At the r2SCAN+rVV10 level, the reaction SiH3CH3(g) → SiH2CH3* + H* (dissociative adsorption) at the two atoms of the upper terrace's last dimer (bare Si and bare Si) on otherwise H-covered Si(001)-(2×1) with SB steps (rebonded) (cell cross-section 4.73 nm² parallel to the surface) shows a transition-state interatomic distance of the Si–Si bond made in the reaction of 2.94 Å, a R(H-Si) in the transition-state geometry, new bond of 1.61 Å, a d(Si–H) at the TS (bond cleaved) of 1.68 Å and a lower bound on the imaginary mode frequency at the first-order saddle point of 120 cm^-1.